First-principles data

When wurtzite AlN with B on 16.7% of the cation sites ((0001) film at +2% biaxial strain, one quasi-random Al40B8N48 cell) is calculated with PBEsol (remark: not checked against measurements), the c-axis longitudinal speed of sound under open-circuit conditions is 10.68 km s⁻¹. When w-AlN:Sc with Sc at 33.3% of cation sites ((0001)-oriented film at -3% biaxial strain, single Al₃₂Sc₁₆N₄₈ special quasirandom structure) is calculated with LDA (remark: not checked against measurements), the c-axis longitudinal speed of sound under open-circuit conditions is 9.26 km s⁻¹. We ran LDA on wurtzite GaN with Mg on 4.17% of the cation sites and Ta on 2.08% of the cation sites (stress-free, one quasi-random Ga45Mg2TaN48 cell) (remark: not checked against measurements) and found that its c-axis longitudinal speed of sound under open-circuit conditions is 7.88 km s⁻¹. We ran r2SCAN+rVV10 on wurtzite GaN with compensating vacancies on 4.17% of the cation sites and compensating vacancies on 4.17% of the N sites (stress-free, Ga46N46 cell) (remark: not checked against measurements) and found that its c-axis longitudinal speed of sound under open-circuit conditions is 7.56 km s⁻¹. When magnesium- and molybdenum-codoped wurtzite AlN, with 6.25% and 2.08% of cation sites occupied, respectively (zero stress, one Al₄₄Mg₃MoN₄₈ special quasirandom structure (SQS)) is calculated with LDA, the c-axis longitudinal speed of sound under open-circuit conditions is 10.28 km s⁻¹. When w-AlN:Y with Y at 16.7% of cation sites ((0001)-oriented film at 0% biaxial strain, single Al₄₀Y₈N₄₈ special quasirandom structure) is calculated with r2SCAN+rVV10 (remark: not checked against measurements), the c-axis longitudinal speed of sound under open-circuit conditions is 9.30 km s⁻¹. We ran HSE06 on oxygen-doped wurtzite GaN (12.5% of the anion sites) with 4.17% compensating cation vacancies (supercell of Ga₄₆N₄₂O₆, σ_ij = 0 for all components) (remark: not checked against measurements) and found that its c-axis longitudinal speed of sound under open-circuit conditions is 7.89 km s⁻¹. We ran r²SCAN on zinc- and vanadium-codoped wurtzite AlN, with 4.17% and 2.08% of cation sites occupied, respectively (zero stress, one Al₄₅Zn₂VN₄₈ special quasirandom structure (SQS)) and found that its c-axis longitudinal speed of sound under open-circuit conditions is 10.72 km s⁻¹.